{"formula": "FeCo5Ge2", "sg": "I4/mmm", "xc": "MACE-MPA-0 (machine-learned potential)", "polycrystalline shear modulus in the Voigt-Reuss-Hill approximation [GPa]": 59.93, "aggregate Young's modulus Y (VRH) [GPa]": 163.1, "largest normal-mode wavenumber at the simulation cell's Brillouin-zone center [cm^-1]": 262.3, "VRH Poisson's ratio": 0.360, "longitudinal sound velocity vl (polycrystalline) [km s⁻¹]": 5.543, "shear sound speed (polycrystalline) [km s⁻¹]": 2.590}
{"formula": "AlB3P3As", "sg": "Pm", "xc": "PBEsol", "polycrystalline shear modulus in the Voigt-Reuss-Hill approximation [GPa]": 96.21, "aggregate Young's modulus Y (VRH) [GPa]": 231.0, "VRH Poisson's ratio": 0.201, "Vickers hardness HV from an empirical formula [GPa]": 14.53, "longitudinal sound velocity vl (polycrystalline) [km s⁻¹]": 8.771, "shear sound speed (polycrystalline) [km s⁻¹]": 5.368}
{"formula": "AlScGe2O7", "sg": "C2", "xc": "PBEsol", "polycrystalline shear modulus in the Voigt-Reuss-Hill approximation [GPa]": 38.81, "aggregate Young's modulus Y (VRH) [GPa]": 107.3, "VRH Poisson's ratio": 0.383, "longitudinal sound velocity vl (polycrystalline) [km s⁻¹]": 6.831, "shear sound speed (polycrystalline) [km s⁻¹]": 2.974}
{"formula": "ordered In0.2Sc0.4Al0.4N", "sg": "Imm2", "xc": "PET-OMAD-S (machine-learned potential)", "polycrystalline shear modulus in the Voigt-Reuss-Hill approximation [GPa]": 59.45, "aggregate Young's modulus Y (VRH) [GPa]": 158.6, "largest normal-mode wavenumber at the simulation cell's Brillouin-zone center [cm^-1]": 700.2, "VRH Poisson's ratio": 0.334, "longitudinal sound velocity vl (polycrystalline) [km s⁻¹]": 7.486, "shear sound speed (polycrystalline) [km s⁻¹]": 3.737}
{"formula": "RbSrSbCl6", "sg": "P312", "xc": "PET-OMAD-S+D3(BJ) (machine-learned potential)", "remark": "doubtful: it relaxed to a cell whose proportions differ from the given one's by over 8%", "polycrystalline shear modulus in the Voigt-Reuss-Hill approximation [GPa]": 3.54, "aggregate Young's modulus Y (VRH) [GPa]": 9.87, "single-crystal elastic constant C11 [GPa]": 28.75, "single-crystal elastic constant C12 [GPa]": 21.05, "single-crystal elastic constant C13 [GPa]": 11.99, "single-crystal elastic constant C33 [GPa]": 13.49}
{"formula": "Er2BiTe", "sg": "R-3m", "xc": "SevenNet-l3i5 (machine-learned potential)", "polycrystalline shear modulus in the Voigt-Reuss-Hill approximation [GPa]": 20.78, "aggregate Young's modulus Y (VRH) [GPa]": 55.16, "single-crystal elastic constant C11 [GPa]": 84.24, "single-crystal elastic constant C12 [GPa]": 34.22, "single-crystal elastic constant C13 [GPa]": 46.19, "single-crystal elastic constant C33 [GPa]": 60.26}
{"formula": "MgAgNiAl", "sg": "F-43m", "xc": "PET-OMat-S (machine-learned potential)", "polycrystalline shear modulus in the Voigt-Reuss-Hill approximation [GPa]": 39.04, "aggregate Young's modulus Y (VRH) [GPa]": 103.6, "single-crystal elastic constant C11 [GPa]": 129.5, "single-crystal elastic constant C12 [GPa]": 85.23, "single-crystal elastic constant C44 [GPa]": 57.05, "VRH Poisson's ratio": 0.327}
{"formula": "Cu2ZnBr4", "sg": "I-42m", "xc": "MACE-MPA-0+D3(BJ) (machine-learned potential)", "polycrystalline shear modulus in the Voigt-Reuss-Hill approximation [GPa]": 10.05, "aggregate Young's modulus Y (VRH) [GPa]": 26.30, "single-crystal elastic constant C11 [GPa]": 28.80, "single-crystal elastic constant C12 [GPa]": 18.06, "single-crystal elastic constant C13 [GPa]": 20.59, "single-crystal elastic constant C33 [GPa]": 31.50}
{"formula": "ZrTiCu", "sg": "P4/mmm", "xc": "EAM (force field)", "remark": "doubtful: it relaxed to a cell whose proportions differ from the given one's by over 8%", "polycrystalline shear modulus in the Voigt-Reuss-Hill approximation [GPa]": 39.62, "aggregate Young's modulus Y (VRH) [GPa]": 105.9, "single-crystal elastic constant C11 [GPa]": 123.8, "single-crystal elastic constant C12 [GPa]": 93.98, "single-crystal elastic constant C13 [GPa]": 97.90, "single-crystal elastic constant C33 [GPa]": 147.9}
{"formula": "Ta4W4CuRu", "sg": "Cmmm", "xc": "MACE-MPA-0 (machine-learned potential)", "polycrystalline shear modulus in the Voigt-Reuss-Hill approximation [GPa]": 92.76, "aggregate Young's modulus Y (VRH) [GPa]": 249.0, "largest normal-mode wavenumber at the simulation cell's Brillouin-zone center [cm^-1]": 168.4, "mixing energy relative to Ta2W2Ru and Ta2W2Cu in the I4/mmm structure [meV/atom]": 9.119, "VRH Poisson's ratio": 0.342, "longitudinal sound velocity vl (polycrystalline) [km s⁻¹]": 4.835}
{"formula": "LaZr3N4", "sg": "Pm-3m", "xc": "PET-OMAD-S (machine-learned potential)", "polycrystalline shear modulus in the Voigt-Reuss-Hill approximation [GPa]": 98.58, "aggregate Young's modulus Y (VRH) [GPa]": 253.9, "single-crystal elastic constant C11 [GPa]": 398.7, "single-crystal elastic constant C12 [GPa]": 100.1, "single-crystal elastic constant C44 [GPa]": 74.21, "VRH Poisson's ratio": 0.288}
{"formula": "LaLu4AgS8", "sg": "R3m", "xc": "PET-OMat-S (machine-learned potential)", "polycrystalline shear modulus in the Voigt-Reuss-Hill approximation [GPa]": 18.42, "aggregate Young's modulus Y (VRH) [GPa]": 50.07, "single-crystal elastic constant C11 [GPa]": 83.97, "single-crystal elastic constant C12 [GPa]": 42.71, "single-crystal elastic constant C13 [GPa]": 45.11, "single-crystal elastic constant C33 [GPa]": 103.9}